{"compound": "Cl solute at the Σ5(210)[001] STGB in fcc Rh", "system": "most stable interstitial site, one solute atom per 0.81 nm²", "method": "DFT (r2SCAN)", "remark": "this method missed its lab check", "segregation energy ΔE_seg from a bulk Rh substitutional site (negative if bound) [eV]": -0.99}